Mg substituted for Al at the (211) twin boundary of the θ phase CuAl2 (1.36 solute atoms per nm²) was studied in LAK + Landauer transport (remark: the same calculation in r2SCAN missed its lab check on pure metals' clean boundaries; may include another fault beside the boundary; may not be converged), where its additional specific resistance due to the solute equals 0.057 fΩ m², its specific resistance (resistance × area) equals 1.01 fΩ m², its mean electron reflectance equals 48.4 % and its Landauer conductance per unit area equals 0.4812 ×10¹⁵ S/m².